DFT results

GW (G₀W₀@PBE) gives TiSiO$_{4}$ (Cmmm) (+0.8% uniaxial strain along [100]) a calculated E$_{gap}$ of 2.71 eV.